{"formula": "gaseous HfEt(NMe2)", "case": "name: (dimethylamido)(ethyl)hafnium", "xc": "ωB97M-V//ωB97X-D3(BJ)", "remark": "the spin-orbit correction may lower a closed shell slightly too much", "Hf 6s character of the orbital vacated on vertical ionization [%]": 54, "Hf 5d character of the orbital vacated on vertical ionization [%]": 36, "hole-orbital weight outside the occupied free-atom shells (vertical ionization) [%]": 5, "root-mean-square radius of the orbital emptied on vertical ionisation [Å]": 1.9}